Simulation summary

| compound | system | functional | Wiberg bond order from Hf to the ligand's alcohol O | Wiberg bond order from Hf to the ligand's carboxyl O | lowest Wiberg bond order from Hf to hydroxide | highest Wiberg bond order from Hf to hydroxide | lowest Wiberg bond order from Hf to water | highest Wiberg bond order from Hf to water |
|---|---|---|---|---|---|---|---|---|
| [Hf(C3H4O3)(OH)2(H2O)3] in aqueous solution | pentagonal bipyramidal, singlet, ligand bound by 1 alcohol O and 1 carboxyl O; ligand, in any protonation state: L-lactate | ωB97M-V/SMD//B3LYP-D4 with no outer waters | 0.68 | 0.45 | 0.72 | 0.84 | 0.30 | 0.33 |